First-principles data

CuNiS2 (space group P3m1), Pt substituting for Ni (site 3 of 3), 1 in 9 by PBEsol => a-axis lattice constant 3.604 Å, lattice constant c 16.41 Å, average bond length at the dopant site (3 nearest neighbors) 2.332 Å, ΔV$_{atom}$/V$_{atom}$ 1.088 %
Sn$_{2}$SiGe$_{3}$ (11-20) surface (space group P3m1), H-passivated thin film, t = 4.2 Å by PBE => EA 3.35 eV